r2SCAN run on BaSrGaAl (Amm2, orthorhombic) finished: interband contribution to ε2 at 0.5 eV = 29, interband contribution to ε2 at 0.75 eV = 19, interband contribution to ε2 at 1 eV = 14, interband contribution to ε2 at 1.25 eV = 18, interband contribution to ε2 at 1.5 eV = 15, interband contribution to ε2 at 2 eV = 10
r2SCAN run on DyIrSi3 (I4mm, tetragonal) finished: intensity reflection coefficient at 450 nm = 54 %, intensity reflection coefficient at 550 nm = 53 %, intensity reflection coefficient at 633 nm = 56 %, intensity reflection coefficient at 650 nm = 56 %
r2SCAN run on Mn2Pd9Zn (P4/mmm, tetragonal) finished: total magnetic moment per atom = 0.00 μB/atom
r2SCAN run on Y2Sc3Si4 (Pnma, orthorhombic) finished: Y 4d PDOS at EF (states/eV/Y atom) = 0.97, Sc 3d PDOS at EF (states/eV/Sc atom) = 1.23, Si 3p PDOS at EF (states/eV/Si atom) = 0.22
r²SCAN+U run on Li4MnGeO6 (C2, monoclinic) finished: total magnetic moment per atom = 0.00 μB/atom
r²SCAN+rVV10 run on C10H6Cl6CoN2 (P-4b2) finished: V/N = 13.3 Å^3/atom
r²SCAN+rVV10 run on Hg2SnCl2 (R-3m, rhombohedral) finished: V/N = 31.7 Å^3/atom
r²SCAN+rVV10 run on C3H9Cl2CuNO2 (P21/c) finished: hole effective mass along [001] = 1.6 m_0